DFT results

* ZrTi2Pd5 (Imm2): DFT-r2SCAN (remark: doubtful: the cell and its end members may not have kept one structure) energy of mixing from Ti3Pd5 and Zr3Pd5 in the P4/mmm structure 12.46 meV/atom